Computed values

α-GeSe (Pnma, No. 62), Te_{Ge}, 1 in 16 | r2SCAN+rVV10 | cell length a: 11.02 Å | unit cell dimension b: 3.809 Å | c lattice constant: 4.647 Å | average of the 3 shortest interatomic distances from the doping site: 2.841 Å | volumetric strain based on volume per atom: 2.335 %
Hf4SiP (P4/mcc) | HSE06 | density of electronic states g(E) within roughly 0.4 eV on either side of the Fermi level: 0.286 states/eV per atom
PbGe2Br6 (R-3m, No. 166), Li_{i}[0], 36-atom cell | LDA (remark: doubtful) | total spin magnetic moment of the cell: 0.002 Bohr magnetons | maximum atom-resolved spin moment: 0.000 Bohr magnetons
Ni5Pt7 (P2/m, No. 10), Ni_{Pt}[0] (next to 7 Ni and 5 Pt), 24-atom cell | HSE06 | density of electronic states g(E) within roughly 0.4 eV on either side of the Fermi level: 0.397 states/eV per atom | spin polarization around the Fermi energy: -16.36 % | total spin magnetic moment of the cell: 15.86 Bohr magnetons | maximum atom-resolved spin moment: 1.345 Bohr magnetons
Co2Ti3 (P4/mmm, No. 123) | r2SCAN+rVV10 | density of electronic states g(E) within roughly 0.2 eV on either side of the Fermi level: 0.744 states/eV per atom | spin polarization around the Fermi energy: 40.94 % | maximum atom-resolved spin moment: 1.377 Bohr magnetons
RhSeI (P2_1/m, No. 11), sheet, 1 layer | r2SCAN+D3(BJ) | conduction band minimum below the vacuum level: 4.17 eV
Al4Ga3MgCa2 (P-4m2, No. 115), B_{i}[0], 30-atom cell | r2SCAN | density of electronic states g(E) within roughly 0.4 eV on either side of the Fermi level: 0.268 states/eV per atom
Sn4MgTe5 (C2/m, No. 12), Vac_{Te}[0] (site 1 of 3), 30-atom cell | B3PW91 (remark: doubtful) | theoretical maximum gap around the Fermi energy: 0.707 eV | theoretical energy separation between the highest filled and lowest empty states: 0.707 eV
SnCu4Au (F-43m, No. 216) | r2SCAN | density of electronic states g(E) within roughly 0.4 eV on either side of the Fermi level: 0.360 states/eV per atom
Al3PtFe2 (P4/mmm, No. 123), (101)-oriented surface, 11.0 Å film | MACE-MPA-0 (machine-learned potential) | surface formation energy: 1.97 J/m2
InSe3 (P1) | rVV10 | E_form: -0.24 eV per atom
MnKCO3F (P-6c2, No. 188) | r2SCAN (remark: not the ground state) | cell length a: 5.117 Å | c lattice constant: 8.436 Å
Ta8Al (C2/m) | PBEsol | density of electronic states g(E) within roughly 0.4 eV on either side of the Fermi level: 0.977 states/eV per atom
PtCoFe (I4mm, No. 107), (110)-oriented surface, 9.5 Å film | HSEsol (remark: doubtful: it includes the strain energy of another functional's geometry) | surface formation energy: 2.37 J/m2
delta-WN, Cd_{W}, 1 in 18 | r2SCAN | density of electronic states g(E) within roughly 0.4 eV on either side of the Fermi level: 0.373 states/eV per atom
Ir2Ba (P4_332, No. 212) | SevenNet-l3i5 (machine-learned potential) | shear modulus (VRH average): 15.36 GPa | isotropic Young's modulus in the Voigt–Reuss–Hill (VRH) scheme: 43.55 GPa | elastic modulus C11: 98.91 GPa | elastic modulus C12: 83.67 GPa | elastic modulus C44: 24.46 GPa | VRH Poisson's ratio: 0.418
V2HfSrO8 (P-3m1, No. 164), neutral vanadium interstitial, 36-atom cell, from the pure elements | HSE06 (remark: doubtful: it includes the strain energy of another functional's geometry) | formation energy E_f: -0.39 eV
Ag6Au8Pt (R-3, No. 148), (10-11)-oriented surface, 11.7 Å film | PBEsol | surface formation energy: 1.09 J/m2
post-perovskite CoNaF3, (110)-oriented surface, 11.4 Å film | HSE06 | maximum atom-resolved spin moment: 2.730 Bohr magnetons
TiYLaO5 (P1, No. 1), Vac_{Ti}[0], 32-atom cell | HSE06 | theoretical maximum gap around the Fermi energy: 2.213 eV | theoretical energy separation between the highest filled and lowest empty states: 2.213 eV | total spin magnetic moment of the cell: 4 Bohr magnetons | maximum atom-resolved spin moment: 1.171 Bohr magnetons
Al2InZr (I-4m2, No. 119) | r2SCAN | cell length a: 4.034 Å | c lattice constant: 9.328 Å
HgZnTe2 (P1), neutral Te vacancy (site 6 of 6), 24-atom cell | r2SCAN | average outward displacement of the defect's nearest neighbors: -0.338 Å | greatest distance moved by any host atom: 2.614 Å
CdNa4As2 (R-3m, No. 166) | PET-MAD-S 1.6 (machine-learned potential) | E_form: -0.52 eV per atom
Ag3PSe4 (Pmn21), (100) surface, 11.8 Å film | LDA (remark: doubtful: it includes the strain energy of another functional's geometry) | surface formation energy: 0.42 J/m2
Ca6O5F (C2/m), (010) surface, 5.1 Å film | AM05 | work function φ: 1.23 eV
Zr3CN2 (P-6m2, No. 187), P_{N} (site 1 of 2), 1 in 12 | r2SCAN | cell length a: 3.252 Å | c lattice constant: 16.73 Å | average of the 6 shortest interatomic distances from the doping site: 2.477 Å | volumetric strain based on volume per atom: 2.880 %
Pd2Ca3As4 (C2/m, No. 12), Vac_{As}[0] (next to 2 As and 1 Pd), 36-atom cell, from the pure elements | r2SCAN+SOC (remark: doubtful: it includes the strain energy of another functional's geometry) | formation energy E_f: 1.00 eV
W2VCN2 (P-6m2, No. 187) | MACE-MPA-0 (machine-learned potential) (remark: without LO-TO splitting) | maximum zone-center phonon frequency (no LO-TO splitting): 475 1/cm
Al5Rh4Ta (P4/mmm, No. 123), (110)-oriented surface, 8.3 Å film | SG4 | theoretical band gap: 0.00 eV
B2 AlPd (Pm-3m, No. 221), Cd_{Al}, 1 in 16 | MACE-MPA-0 (machine-learned potential) | substitution energy: 1.05 eV
Ga2InPtLa (P4/nmm, No. 129), (100)-oriented surface, 8.8 Å film | OFR2 (remark: doubtful: it includes the strain energy of another functional's geometry) | surface formation energy: 1.10 J/m2
ordered TaW0.5Mo0.5N2 (P3m1, No. 156) | SOGGA | density of electronic states g(E) within roughly 0.4 eV on either side of the Fermi level: 0.306 states/eV per atom